Simulation summary

In5AlAs6 in P3m1, neutral In vacancy (site 4 of 5), 36-atom cell, from the pure elements / MACE-MPA-0 (machine-learned potential) / E_form 2.29 eV
Sr2Zn2Sb2O in P6_3/mmc, neutral strontium self-interstitial (Sr_{i}), 42-atom supercell, referenced to the pure elements / PBEsol+D3 (remark: doubtful: it includes the strain energy of another functional's geometry) / E_form 1.03 eV
IrRhNi2 intermetallic in I-4m2 / SevenNet-0 (machine-learned potential) (remark: without LO-TO splitting) / highest Γ-point phonon frequency 242 cm⁻¹
Ca3Cu4Ga4 in I-43m, (001) surface, 11.1 Å film / r2SCAN / surface formation energy 1.29 J m⁻²
Rh5Pd intermetallic in P4/mmm, (110) surface, 5.7-Å-thick slab / r2SCAN / average nearest-neighbor distance 2.630 angstrom / film thickness t from the outermost nuclear positions 3.849 angstrom / minimum atomic pair distance r_min 2.606 angstrom
La3CSb in P63/mmc / PBEsol / volume 25.9 Å³ per atom
MgMn2O8, sheet / r2SCAN+rVV10 / EA 6.62 eV
Zn4HfSnO8 (zinc hafnium tin oxide) in P2/m, neutral oxygen self-interstitial (O_{i}), 28-atom supercell, referenced to the pure elements / HSE06 (remark: doubtful: it includes the strain energy of another functional's geometry) / E_form 1.60 eV
Sb2STe2 in Pm, atomically thin sheet, 1L / LDA / average electron effective mass 0.13 mₑ
Zr3NbCu2 intermetallic in P4/mmm, tungsten replacing niobium (W_{Nb}), 1 of 4 replaced / SG4 / density of states N(E) averaged over approximately EF ± 0.4 eV 1.102 states/eV per atom
MnAg3Se4 (manganese silver selenide) in I-42m / r2SCAN / magnetic moment 0.26 μ_B/atom
WMoS4 in Cmm2, sheet, 4 layers / rVV10 / EA 4.43 eV